free-standing (101) slab of tetragonal (P42/nmc) HfO2 with 6 cation layers, indexed on a 3.6 × 3.6 × 5.2 Å cell, bare, doped with 1 Al for Hf and 1 interstitial H per 45 Å² cell, dopants in the second cation layer | LDA on r2SCAN+rVV10 geometries (remark: not checked against measurements; the doped film is only metastable) | reaction energy for Al doping that consumes corundum and H2O and yields monoclinic HfO2: 0.694 eV per Al | E_vac offset change vs. undoped film (dopant-side face − far face): -0.22 eV
Pca2_1 ZrO2 (100) slab in vacuum (6 cation layers), aluminum substituted for zirconium in the second cation layer, 2 Al and 1 oxygen vacancy per 51 Å² (1×2) cell, bare surfaces, polar axis along c | PBEsol on r2SCAN+rVV10 geometries (remark: not checked against measurements; the doped film is only metastable) | Al solution energy referenced to α-Al2O3 and m-ZrO2: 0.748 eV per Al | E_vac offset change vs. undoped film (dopant-side face − far face): -0.11 eV